Calculated properties

[HSE06 hybrid DFT] CuAu-ordered GaAlAs2 [P-4m2], at 4 GPa: theoretical smallest direct gap = 2.089 eV
[HSE06 hybrid DFT] Pt2K4S2TeSe [Cm]: theoretical smallest direct gap = 2.493 eV
[HSE06 hybrid DFT] Ca2NI [P6_3/mmc], P = 0.5 GPa: theoretical smallest direct gap = 3.509 eV
[HSE06 hybrid DFT] Sc3GaN4 [Cmmm]: theoretical smallest direct gap = 1.580 eV
[GW (G0W0 from r²SCAN)] Ag2CdSnSTe3 [Cm]: theoretical smallest direct gap = 0.506 eV
[GW (G0W0 from PBE)] BeCsAs [P4/nmm]: theoretical smallest direct gap = 1.333 eV
[M06-2X] AlGaSb2 [P2/m] (remark: doubtful): theoretical smallest direct gap = 2.465 eV
[MN12-SX] beta-SrCN2 [R-3m], [11-20]–[0001] shear strain: +1.8%: theoretical smallest direct gap = 4.408 eV